formula & symmetry & case & theory & remark & result \\
\hline
tetragonal RbNa₂NiO₂ & I4/mmm & - & DFT (PBEsol) & - & density of states within about 0.2 eV of the Fermi level 0.778 states/eV per atom; spin polarisation near the Fermi level -100 %; largest spin moment on one atom 0.737 μB \\
Ca2ZrSnN4 & P2/m & neutral Ca vacancy (site 1 of 2), 32-atom cell & r2SCAN meta-GGA & doubtful: the moment doesn't fit the electron count, so bands are partly filled on this k-mesh & net spin moment of the cell 1.794 μB; largest spin moment on one atom 0.292 μB \\
MnFe4 & Fmmm & (010) surface, 7.8 Å film & DFT (PBEsol) & doubtful & mean distance to the nearest neighbour 2.372 Å; distance between the film's outermost nuclei 5.969 Å; shortest distance between two atoms 2.255 Å \\
tetragonal VMoPt₁₄ & P4/mmm & Vac_Pt⁰ (site 4 of 5), supercell of 32 atoms & HSE06 hybrid DFT & doubtful: the cells may be in different spin or electronic states, so their differences needn't come from the stated change & density of states within about 0.4 eV of the Fermi level 0.689 states/eV per atom; spin polarisation near the Fermi level 5.98 %; net spin moment of the cell 2.969 μB \\
Sr2MgRhO6 & I4/m & (100) surface, 11.0 Å film & r2SCAN meta-GGA & not the ground state & surface energy 1.26 J/m² \\
B2 VRu & Pm3̄m & - & PBEsol+SOC & - & density of states within about 0.4 eV of the Fermi level 1.631 states/eV per atom \\
orthorhombic Sc₂InAl₂N₅ & Imm2 & (010)-oriented surface, 8.8 Å thick layer & optPBE-vdW & - & electron affinity 2.78 eV \\
tetragonal Ti₄AuZn & P4/mmm & (110)-oriented surface, 6.4 Å thick layer & DFT (PBEsol) & - & surface energy 2.13 J/m² \\
Ta3W3SiGe2 & P-6 & - & r2SCAN meta-GGA & - & computed band gap 0.00 eV \\
rhombohedral KIrF₆ & R3̄m & (112̄0)-oriented surface, 3.8 Å thick layer & HISS & doubtful: it includes the strain energy of another functional's geometry & surface energy 0.07 J/m² \\
monoclinic Al₄N₃P & Pm & Si_N (site 2 of 3), 1 out of 12 & r2SCAN meta-GGA & - & lattice constant a 5.465 Å; lattice constant b 3.339 Å; lattice constant c 5.723 Å; mean distance from the doped site to its 4 nearest neighbours 2.312 Å; change in volume per atom 4.890 % \\
tetragonal Ag₂Zn₅Al & I4/mmm & Li_Zn (next to 4 Ag, 2 Al and 6 Zn), 1 out of 20 & HSE06 hybrid DFT & - & substitution energy -0.76 eV \\